Ca2F8Rh (space group C2/m) / HSE06 hybrid DFT / minimum nearest-neighbour distance 1.857 Å
Hf3Ni2Si4 (space group C2/m) / r2SCAN meta-GGA / minimum nearest-neighbour distance 2.204 Å
In6NiRh5 (space group P2/m) / r2SCAN meta-GGA / minimum nearest-neighbour distance 2.746 Å
AgBi2ClSe3 (space group P21/m) / DFT (PBEsol) / minimum nearest-neighbour distance 2.728 Å
Li-aegirine (FeLiO6Si2) (space group C2/c) / HSE06 hybrid DFT (remark: not the ground state) / minimum nearest-neighbour distance 1.604 Å
Al2Ge2O7 (space group P21/c) / r2SCAN meta-GGA / minimum nearest-neighbour distance 1.709 Å
BrHK2O (space group P21/m) / HSE06 hybrid DFT / minimum nearest-neighbour distance 0.961 Å
CoPd2 (space group C2/m) / r2SCAN meta-GGA / minimum nearest-neighbour distance 2.422 Å
Cu3Pd4Sn2 (space group C2/m) / r2SCAN meta-GGA / minimum nearest-neighbour distance 2.522 Å
IrTi4Zr (space group C2/m) / r2SCAN meta-GGA / minimum nearest-neighbour distance 2.567 Å
Mo7V5 (space group C2/m) / r2SCAN meta-GGA / minimum nearest-neighbour distance 2.622 Å
C3Hf2Ta2 (space group C2/m) / r2SCAN meta-GGA / minimum nearest-neighbour distance 2.160 Å
Pt3SSe3Te2 (space group Cm) / DFT (PBEsol) / minimum nearest-neighbour distance 2.384 Å
Al11Cu (space group C2/m) / r2SCAN meta-GGA / minimum nearest-neighbour distance 2.701 Å
GeMg2O6Si (space group P21/c) / HSE06 hybrid DFT / minimum nearest-neighbour distance 1.782 Å
Ge3MoSiW (space group Cm) / r2SCAN meta-GGA / minimum nearest-neighbour distance 2.610 Å
Ba4SbBr5 (space group C2/m) / HSE06 hybrid DFT / minimum nearest-neighbour distance 3.193 Å
Mo5Sc (space group C2/m) / r2SCAN meta-GGA / minimum nearest-neighbour distance 2.634 Å
Ca3Cu4Si2 (space group C2/m) / r2SCAN meta-GGA / minimum nearest-neighbour distance 2.350 Å
TaNb10 (space group C2/m) / r2SCAN meta-GGA / minimum nearest-neighbour distance 2.841 Å
CuF4Na2 (space group P21/c) / r2SCAN meta-GGA / minimum nearest-neighbour distance 1.903 Å
Li2PbGeS3Se (space group Cm) / DFT (PBEsol) / minimum nearest-neighbour distance 2.223 Å
Hf2Mg3N6Ta (space group C2/m) / r2SCAN meta-GGA / minimum nearest-neighbour distance 2.137 Å
Au2Ag12In5 (space group C2/m) / DFT (PBEsol) / minimum nearest-neighbour distance 2.748 Å
Ga4Mg2Y (space group C2/c) / DFT (PBEsol) / minimum nearest-neighbour distance 2.465 Å
CuGeO3 (space group P21/c) / HSE06 hybrid DFT / minimum nearest-neighbour distance 1.770 Å
lithium sulphide (space group P63/mmc), (11-20) facet, 5.8 Å thick / r2SCAN meta-GGA (remark: doubtful) / minimum nearest-neighbour distance 2.168 Å
Bi3SbSc4 (space group P2/c) / r2SCAN meta-GGA / minimum nearest-neighbour distance 2.957 Å
Ca3Ga4Mg2 (space group C2/m) / DFT (PBEsol) / minimum nearest-neighbour distance 2.602 Å
BaTiS4 (space group C2/c) / DFT (PBEsol) / minimum nearest-neighbour distance 2.075 Å
CoMnS3 (space group P21/m) / DFT (PBEsol) / minimum nearest-neighbour distance 2.170 Å
CdClO2Sb (space group P21/m) / HSE06 hybrid DFT / minimum nearest-neighbour distance 1.984 Å